{"compound": "wurtzite-structure AlN with 8.33% of its cation sites occupied by Lu", "system": "(0001) growth plane, 0% biaxial strain, disorder represented by a single quasi-random Al44Lu4N48 supercell", "method": "LDA", "remark": "the same calculation in r2SCAN+rVV10 missed its lab check", "electromechanical coupling factor kt² [%]": 10.6}
{"compound": "silicon-alloyed rutile TiO2 containing 2 Si in place of Ti per 8 formula units", "system": "single quasirandom supercell with Cm symmetry at zero stress", "method": "PBEsol", "remark": "not checked against measurements", "frequency of the lowest optical mode at Γ in the 24-atom cell without LO-TO splitting [cm-1]": 18, "highest Γ-point optical phonon frequency (24-atom cell, without LO-TO splitting) [cm-1]": 832}
{"compound": "beta-ZrF4 (-111)", "system": "reaction Zr(PMe3)* + 4 F* → Zr vacancy + ZrF4(PMe3)(g) at a top Zr atom (originally bonded to 6 F), simulation cell with a 1.80 nm² cross-section parallel to the surface", "method": "RPBE//r²SCAN+rVV10", "remark": "not checked against measurements; a state may be metastable", "ΔE_des of the etch product [eV]": 0.24}
{"compound": "one H2 molecule on free-standing monolayer h-BN with a four-atom hole (one N and its three neighbours) whose 6 rim atoms each carry one H", "method": "transition-state theory on HSE06-D3(BJ) on r²SCAN+rVV10 geometries", "remark": "not checked against measurements; rough, by a factor of ten or more; no tunnelling", "log10 of the through-sheet barrier-crossing rate (s⁻¹ per pore, from the gas phase at 1 bar, 25 °C)": -0.3, "log10 of the through-sheet barrier-crossing rate (s⁻¹ per pore, from the gas phase at 1 bar, 400 °C)": 4.1}
{"compound": "wurtzite-structure AlN with 4.17% of its cation sites occupied by Gd", "system": "σ = 0, Al46Gd2N48 SQS (one configuration), homogeneous P reversal, wurtzite → h-BN-like → inverted wurtzite", "method": "LDA", "remark": "the same calculation in r2SCAN+rVV10 missed its lab check; real films switch at far lower fields", "Ec (intrinsic, max. path slope, forward) [MV/cm]": 27.4, "backward intrinsic coercive field (maximum-slope estimate from the switching path) [MV/cm]": 27.4}
{"compound": "graphite (0001) substrate", "system": "one impact of a neutral 14 eV Ar atom, θi = 60° from the normal, impact parameters b1 = 1.80 Å and b2 = 0.95 Å (both top-layer C), Ts = 0 K, depth = 0 at the topmost host atom, negative above", "method": "r²SCAN molecular dynamics", "remark": "one trajectory, not a mean", "depth of the impinging particle after 49.2 fs of simulation time [Å]": -1.91, "depth of the impinging particle after 51.1 fs of simulation time [Å]": -1.90, "depth of the impinging particle after 70.2 fs of simulation time [Å]": -2.13, "depth of the impinging particle after 89.4 fs of simulation time [Å]": -2.59, "depth of the impinging particle after 108.4 fs of simulation time [Å]": -3.12, "depth of the impinging particle after 127.5 fs of simulation time [Å]": -3.65}
{"compound": "NH adlayer on Al-terminated Al3Ti(110)", "system": "1.4 nm² of surface per periodic cell", "method": "r²SCAN+rVV10//rev-vdW-DF2", "remark": "not checked against measurements; the surface itself rearranges; at best metastable in rev-vdW-DF2; may be far too high, as forms that rebuild the surface were set aside", "average formation energy per adsorbate with respect to NH3 and H2 gases, 15.0 adsorbates/nm² [eV]": -0.77}
{"compound": "neutral B atom interacting with a neutral Pt atom in vacuum", "system": "lowest state found, referenced to the free atoms", "method": "scalar-relativistic LDA", "remark": "not checked against measurements; lacks spin-orbit coupling, which matters here", "potential energy of interaction with the atoms 1.4 Å apart [eV]": -3.478, "potential energy of interaction with the atoms 1.5 Å apart [eV]": -5.645}
{"compound": "MoSi2", "space_group": "I4/mmm", "system": "free-standing 2.96 nm thick (101) film, conduction along [010] at 300 K, partitioned by atomic-sphere projection weights, slab of 30 atomic layers cleaved to leave Si 0.99 Å above the underlying Mo plane on each face", "method": "r²SCAN", "ballistic conductance projected onto layer 1 from the top (Si), normalised to the total [%]": 3.6, "ballistic conductance projected onto layer 2 from the top (Mo), normalised to the total [%]": 22.4, "ballistic conductance projected onto layer 3 from the top (Si), normalised to the total [%]": 0.9, "ballistic conductance projected onto layer 4 from the top (Si), normalised to the total [%]": 0.9, "ballistic conductance projected onto layer 5 from the top (Mo), normalised to the total [%]": 9.8, "ballistic conductance projected onto layer 6 from the top (Si), normalised to the total [%]": 0.5}
{"compound": "Al2O3", "system": "recoiling Al atom, corundum lattice, primary knock-on atom with 6 bonds to O, 190-atom simulation cell at 0 K, initial velocity along [1 -0.1 -0.9 0.02], 42° off the direction of a bond partner, impact parameter 0.5 Å for the Al atom 2.8 Å ahead, one run at a recoil energy of 88.7 eV", "method": "r²SCAN molecular dynamics", "recoil atom displacement after 35.67 fs [Å]": 2.77, "recoil atom displacement after 53.36 fs [Å]": 2.90, "recoil atom displacement after 80.46 fs [Å]": 2.77, "recoil atom displacement after 120.91 fs [Å]": 2.16, "recoil atom displacement after 181.57 fs [Å]": 1.64, "recoil atom displacement after 272.38 fs [Å]": 1.23}
{"compound": "Si2N2O/Si(001)", "system": "Si dangling bond (backed by three Si, a centre of the Pb family) near the interface, 0.8 Å into the Si from interface 1, total charge 0, reaction: Si• + H2 → Si-H + H", "method": "r²SCAN+rVV10", "remark": "one path at one site in one model; the released atom ends up bonded, not free; an end point may not be fully relaxed; the products have a lower arrangement; the same calculation in HSE06 missed its lab check", "ΔEFS vs. DB⁰ + H2(g) [eV]": 0.54}
{"compound": "non-crystalline In–Ga–Zn oxide with [In]:[Ga]:[Zn] = 4:1:1", "system": "Ga atom (bonded to 4 O; 2.45 Å from the defect) at interstitial H (charge -1; as a hydroxyl; nearest metals Zn at 2.3 Å, Ga at 2.5 Å, In at 2.5 Å, Zn at 2.7 Å and Ga at 2.8 Å)", "method": "r²SCAN", "remark": "not checked against measurements; a learned potential made the glass; it may ionize in a larger cell; metals trap two of the electrons, and in HSE06 such forms are almost never as stable as charge +1; without the cell's charged background, about 0.2 eV higher per unit of positive charge; with the core hole its sign may differ", "initial-state chemical shift of the Ga 1s binding energy from its mean in the defect-free film [eV]": 0.06, "change in the atom's initial-state Ga 1s binding energy on introducing the defect [eV]": 0.11}